Calculated properties

formula; symmetry; method; remark; result
B₅N₄P; I4̄; PET-MAD-S 1.6+D3(BJ) (machine-learned potential); -; "C44 348.3 GPa; ν_H 0.115; empirical-model Hv 45.65 GPa; longitudinal acoustic velocity (polycrystalline average) 14.37 km/s; aggregate shear-wave velocity V_S 9.481 km/s; Debye temperature (elastic) 1618 K"
NaLiTiTeO₆; R3; MACE-MPA-0 (machine-learned potential); -; "C44 15.00 GPa; highest Gamma-point phonon wavenumber of the calculated cell 659.5 cm^-1; E_mix (ref. Na₂TiTeO₆ and Li₂TiTeO₆, both R3) 1.490 meV/atom; ν_H 0.233; longitudinal acoustic velocity (polycrystalline average) 4.777 km/s; aggregate shear-wave velocity V_S 2.818 km/s"
LaCu₄Zn₂; I4/mmm; PET-OMat-S (machine-learned potential); -; "C44 25.60 GPa; ν_H 0.336; longitudinal acoustic velocity (polycrystalline average) 4.084 km/s; aggregate shear-wave velocity V_S 2.031 km/s; Debye temperature (elastic) 270.5 K"
Hg₅Zn₂Te₇; I4̄m2; PET-OMat-S (machine-learned potential); -; "C44 22.39 GPa; ν_H 0.304; longitudinal acoustic velocity (polycrystalline average) 2.838 km/s; aggregate shear-wave velocity V_S 1.506 km/s; Debye temperature (elastic) 153.6 K"
Cs2RbTlCl4; I4/mmm; PET-OMat-S+D3(BJ) (machine-learned potential); -; "C44 3.81 GPa; highest Gamma-point phonon wavenumber of the calculated cell 137.5 cm^-1; ν_H 0.310; longitudinal acoustic velocity (polycrystalline average) 2.602 km/s; aggregate shear-wave velocity V_S 1.366 km/s; Debye temperature (elastic) 134.7 K"
Ba₂CuAgC; P4/mmm; MACE-MPA-0 (machine-learned potential); -; "C44 7.27 GPa; ν_H 0.314; longitudinal acoustic velocity (polycrystalline average) 3.077 km/s; aggregate shear-wave velocity V_S 1.602 km/s; Debye temperature (elastic) 178.0 K"
TiRhBi; F-43m; DFT-PBEsol; -; "C44 43.52 GPa; ν_H 0.355; longitudinal acoustic velocity (polycrystalline average) 4.447 km/s; aggregate shear-wave velocity V_S 2.108 km/s; Debye temperature (elastic) 261.1 K"
Ba₂FeLi; R3m; PET-OMat-S (machine-learned potential); not the ground state; "C44 4.16 GPa; ν_H 0.314; longitudinal acoustic velocity (polycrystalline average) 2.491 km/s; aggregate shear-wave velocity V_S 1.297 km/s; Debye temperature (elastic) 127.4 K"
AlZrZn₂; P4/mmm; PET-MAD-S 1.6 (machine-learned potential); doubtful: it relaxed to a cell whose proportions differ from the given one's by over 8%; "C44 89.38 GPa; ν_H 0.343; longitudinal acoustic velocity (polycrystalline average) 4.848 km/s; aggregate shear-wave velocity V_S 2.371 km/s; Debye temperature (elastic) 311.0 K"
Cd4HgS5; R3m; PET-OMat-S (machine-learned potential); -; "C44 15.39 GPa; ν_H 0.347; longitudinal acoustic velocity (polycrystalline average) 3.865 km/s; aggregate shear-wave velocity V_S 1.869 km/s; Debye temperature (elastic) 210.2 K"
NaLi₂YAs₂; P3̄m1; MACE-MPA-0 (machine-learned potential); -; "C44 43.85 GPa; ν_H 0.199; longitudinal acoustic velocity (polycrystalline average) 5.138 km/s; aggregate shear-wave velocity V_S 3.151 km/s; Debye temperature (elastic) 385.9 K"
SnHgS₂; R3̄m; DFT-PBEsol; -; "C44 4.94 GPa; ν_H 0.278"
Au₂TiF₆; P3̄1m; PET-MAD-S 1.6+D3(BJ) (machine-learned potential); doubtful: the cell is unstable against strain in DFT; "C44 7.42 GPa; ν_H 0.440; longitudinal acoustic velocity (polycrystalline average) 3.591 km/s; aggregate shear-wave velocity V_S 1.180 km/s; Debye temperature (elastic) 168.5 K"
CaScLi₂Ga₂; P3̄m1; MACE-MPA-0 (machine-learned potential); -; "C44 18.49 GPa; ν_H 0.251; longitudinal acoustic velocity (polycrystalline average) 4.522 km/s; aggregate shear-wave velocity V_S 2.607 km/s; Debye temperature (elastic) 312.2 K"
Zn₇Se₅Te₂; R3m; Stillinger-Weber (force field); -; "C44 25.06 GPa; ν_H 0.316; longitudinal acoustic velocity (polycrystalline average) 4.718 km/s; aggregate shear-wave velocity V_S 2.448 km/s; Debye temperature (elastic) 280.9 K"
In₆AlAs₆Bi; R3m; PET-MAD-S 1.6 (machine-learned potential); -; "C44 21.08 GPa; ν_H 0.311; longitudinal acoustic velocity (polycrystalline average) 3.858 km/s; aggregate shear-wave velocity V_S 2.019 km/s; Debye temperature (elastic) 219.3 K"